Computed values

gas-phase reaction e + CF$_3$SH → SH⁺ + CF$_3$ + 2e, parent molecule: trifluoromethanethiol by PBE0-D3(BJ)//ωB97X-D3(BJ) (remark: not checked against measurements) => thermochemical onset at 0 K 13.52 eV
neutral loss of CO on electron ionization of gaseous Rh(CO)$_3$ (products: Rh(CO)$_2$⁺ + CO + 2 e⁻) by PBE0-D3(BJ)//ωB97X-D3(BJ) (remark: not checked against measurements; a ground state's spin is unsure) => thermochemical onset at 0 K 9.31 eV
the gas-phase ion-pair formation e⁻ + dmbd → CH3C(CH2)C(CH)CH3⁺ (rearranged) + H⁻ + e⁻, parent molecule: 2,3-dimethyl-1,3-butadiene by PBE0-D3(BJ)//ωB97X-D3(BJ) (remark: not checked against measurements) => thermochemical onset at 0 K 10.06 eV
gas-phase electron-impact dissociative ionization Bi(OH) + e⁻ → Bi⁺ + OH + 2e⁻ by r2SCAN-D4//ωB97X-D3(BJ) (remark: not checked against measurements; an atom's spin-orbit lowering may be too small) => thermochemical onset at 0 K 10.21 eV
the gas-phase ion-pair formation e⁻ + VH4 → VH3⁺ (rearranged) + H⁻ + e⁻ by ωB97M-V//ωB97X-D3(BJ) (remark: not checked against measurements) => thermochemical onset at 0 K 7.73 eV
the gas-phase dissociative electron attachment e⁻ + SH(OMe) → S(OMe)⁻ + H by r2SCAN-D4//ωB97X-D3(BJ) (remark: not checked against measurements) => thermochemical onset at 0 K 1.58 eV
gas-phase ion-pair formation e⁻ + ZnMe → Zn⁺ + CH3⁻ + e⁻ by CCSD(T)//ωB97X-D3(BJ) (remark: not checked against measurements) => thermochemical onset at 0 K 9.99 eV
RhCl₃⁻ formation by electron attachment to gas-phase RhCl₄ with loss of a neutral chlorine atom by r2SCAN-D4//ωB97X-D3(BJ) (remark: not checked against measurements; a ground state's spin is unsure) => thermochemical onset at 0 K -1.55 eV